DFT results

## trigonal Rb3NdSb2O6 (P-3m1)
HSE06 results
remark: 4f levels left out
calculated band gap: 3.91 eV

## monoclinic Mg10Mn3O16 (C2/m)
r2SCAN+U results
volume: 9.9 Å³/atom

## hexagonal KSc24Te27 (P-62m)
r2SCAN+rVV10 results
formation energy: -1.38 eV/atom

## tetragonal CaNi4B4(100) surface (P4_2/n), spin-unpolarized
r2SCAN results
work function: 2.75 eV

## rhombohedral AgBi2Te4(0001) surface (R-3m)
RPBE results
adsorption energy of H by RPBE: 0.38 eV

## cubic Mn2Ti7N9 (Fm-3m)
r2SCAN results
volume: 9.6 Å³/atom

## cubic Li2Ni6O7 (Fm-3m)
two-component LDA results
positron lifetime in the perfect crystal: 111 ps

## orthorhombic YBiO2Cl2 (Pmm2)
PBE0 results
calculated band gap: 5.33 eV